Crystal; Symmetry; Method; Formation energy [eV/atom]
Ca₅TeSe₃S; R3m, no. 160; HSE06+D3; -2.27
MoB₂O₆; P1̄, no. 2; DFT (r2SCAN); -2.27
Zn₁₆Ge₁₅BiSb₃₁Te; P1, no. 1; HSEsol; -0.03
scandium aluminum carbide ScAl₃C₃; P6₃/mmc, no. 194; hybrid DFT (HSE06); -0.45
cesium scandium telluride CsSc₁₀Te₁₂; P2/m, no. 10; DFT (r2SCAN); -1.40
barium bismuth oxide Ba₂Bi₂O₅; P3₁21, no. 152; r2SCAN+U; -2.13
cesium aluminum telluride CsAlTe₂; C2/c, no. 15; r2SCAN+rVV10; -1.00
Ti3PtC2; P63/mmc; DFT-PBEsol; -0.90